According to GGA-PBE, CaCdSn2 [Amm2] has a cell volume per atom of 29.3 Å³/atom.
At the GGA-PBEsol level, TiNbSiGe [Pmmm] (+1% strain applied along the [001] axis) shows a cell volume per atom of 15.5 Å³/atom.